Computed values

When the F-loss channel forming MoSF2⁻ in DEA to gaseous MoSF3 is calculated with CCSD(T)//ωB97X-D3(BJ) (remark: not checked against measurements; some of this molecule's thresholds have a large triples correction), the thermochemical threshold energy at 0 K is 2.49 eV.

When the gas-phase ion-pair formation e⁻ + RhCp(CO)(py) → RhCp(py)⁻ (rearranged) + CO⁺ + e⁻ (py: pyridine) is calculated with PBE0-D3(BJ)//ωB97X-D3(BJ) (remark: not checked against measurements), the thermochemical threshold energy at 0 K is 14.94 eV.

When the gas-phase dissociative ionization e⁻ + Sn(OH)(OiPr) → Sn(OiPr)⁺ + OH + 2 e⁻ is calculated with r2SCAN-D4//ωB97X-D3(BJ) (remark: not checked against measurements), the thermochemical threshold energy at 0 K is 10.37 eV.

We ran PBE0-D3(BJ)//ωB97X-D3(BJ) on the gas-phase dissociative electron attachment e⁻ + Ge(OH)(OiPr) → Ge(OH)⁻ + OiPr (remark: not checked against measurements) and found that its thermochemical threshold energy at 0 K is 3.22 eV.

When electron attachment to an isolated SnH3(SH) molecule with dissociation into neutral SnH3 and the SH⁻ anion is calculated with CCSD(T)//ωB97X-D3(BJ) (remark: not checked against measurements), the thermochemical threshold energy at 0 K is 0.84 eV.

When the gas-phase ion-pair formation e⁻ + Ge(CH2SiMe3)Cl3 → Ge(CH2SiMe3)Cl2⁺ + Cl⁻ + e⁻ is calculated with B2GP-PLYP-D3(BJ)//ωB97X-D3(BJ) (remark: not checked against measurements), the thermochemical threshold energy at 0 K is 7.59 eV.

When the gas-phase dissociative ionization e⁻ + SiH3(NH2) → SiH2(NH2)⁺ + H + 2 e⁻ is calculated with CCSD(T)//ωB97X-D3(BJ) (remark: not checked against measurements), the thermochemical threshold energy at 0 K is 10.52 eV.

When the gas-phase dissociative electron attachment e⁻ + TiMeCl2 → TiMeCl + Cl⁻ is calculated with B2GP-PLYP-D3(BJ)//ωB97X-D3(BJ) (remark: not checked against measurements), the thermochemical threshold energy at 0 K is 1.30 eV.

When the gas-phase dissociative electron attachment e⁻ + IrCp(C2H4) → IrCp⁻ + C2H4 is calculated with ωB97M-V//ωB97X-D3(BJ) (remark: not checked against measurements), the thermochemical threshold energy at 0 K is 1.76 eV.

We ran r2SCAN-D4//ωB97X-D3(BJ) on the gas-phase dissociative ionization e⁻ + Ta(NtBu)(NEtMe)2 → Ta(NEtMe)2 + NtBu⁺ (rearranged) + 2 e⁻ (remark: not checked against measurements) and found that its thermochemical threshold energy at 0 K is 11.75 eV.

When the gas-phase dissociative electron attachment e⁻ + nBuSH → CH3CH2CH2CHSH + H⁻ (parent molecule: 1-butanethiol) is calculated with B2GP-PLYP-D3(BJ)//ωB97X-D3(BJ) (remark: not checked against measurements), the thermochemical threshold energy at 0 K is 3.37 eV.

When the gas-phase dissociative ionization e⁻ + O2 → O⁺ + O + 2 e⁻ (parent molecule: oxygen) is calculated with PBE0-D3(BJ)//ωB97X-D3(BJ) (remark: not checked against measurements), the thermochemical threshold energy at 0 K is 19.11 eV.

When the gas-phase ion-pair formation e⁻ + tBu-amd → (CH3)3CNCNC(CH3)3⁺ + CH3⁻ + e⁻ (parent molecule: the neutral radical of the N,N'-di-tert-butylacetamidinato ligand) is calculated with B2GP-PLYP-D3(BJ)//ωB97X-D3(BJ) (remark: not checked against measurements), the thermochemical threshold energy at 0 K is 8.66 eV.

We ran ωB97M-V//ωB97X-D3(BJ) on the gas-phase dissociative electron attachment e⁻ + MoOCl(OtBu) → MoO(OtBu) + Cl⁻ (remark: not checked against measurements) and found that its thermochemical threshold energy at 0 K is 0.79 eV.

When the gas-phase dissociative ionization e⁻ + NHiPr → MeCH=NH + CH3⁺ + 2 e⁻ (parent molecule: isopropylaminyl radical) is calculated with B2GP-PLYP-D3(BJ)//ωB97X-D3(BJ) (remark: not checked against measurements), the thermochemical threshold energy at 0 K is 10.41 eV.

When the gas-phase ion-pair formation e⁻ + AlMe2(NH2) → AlMe(NH2)⁺ + CH3⁻ + e⁻ is calculated with r2SCAN-D4//ωB97X-D3(BJ) (remark: not checked against measurements), the thermochemical threshold energy at 0 K is 9.95 eV.

When the gas-phase dissociative electron attachment e⁻ + GaMe(OH) → GaMe + OH⁻ is calculated with r2SCAN-D4//ωB97X-D3(BJ) (remark: not checked against measurements), the thermochemical threshold energy at 0 K is 1.44 eV.

When the MoF4⁺ + S + 2e⁻ channel in electron ionization of gaseous MoSF4 is calculated with PBE0-D3(BJ)//ωB97X-D3(BJ) (remark: not checked against measurements), the thermochemical threshold energy at 0 K is 13.12 eV.

When the LuI2⁺ + I + 2e⁻ channel in electron ionization of gaseous LuI3 is calculated with B2GP-PLYP-D3(BJ)//ωB97X-D3(BJ) (remark: not checked against measurements), the thermochemical threshold energy at 0 K is 10.60 eV.

When the gas-phase DEA reaction MoOBr2 + e⁻ → MoOBr + Br⁻ is calculated with CCSD(T)//ωB97X-D3(BJ) (remark: not checked against measurements; some of this molecule's thresholds have a large triples correction), the thermochemical threshold energy at 0 K is 0.50 eV.

We ran ωB97M-V//ωB97X-D3(BJ) on the gas-phase dissociative electron attachment e⁻ + GaMe3(SMe2) → GaMe2(SMe2)⁻ (as loosely held pieces) + CH3 (remark: not checked against measurements) and found that its thermochemical threshold energy at 0 K is 2.53 eV.

We ran CCSD(T)//ωB97X-D3(BJ) on the ionizing electron–Ca(O2CH) collision yielding neutral Ca, a rearranged O2CH cation and 2 free electrons in the gas phase (remark: not checked against measurements) and found that its thermochemical threshold energy at 0 K is 12.27 eV.

When the gas-phase dissociative electron attachment e⁻ + MoCp2(OMe) → MoCp2 + OCH3⁻ is calculated with PBE0-D3(BJ)//ωB97X-D3(BJ) (remark: not checked against measurements), the thermochemical threshold energy at 0 K is 1.15 eV.

We ran B2GP-PLYP-D3(BJ)//ωB97X-D3(BJ) on the gas-phase electron-impact dissociative ionization e + GeH(GeH3) → GeH⁺ + GeH3 + 2e (remark: not checked against measurements) and found that its thermochemical threshold energy at 0 K is 10.10 eV.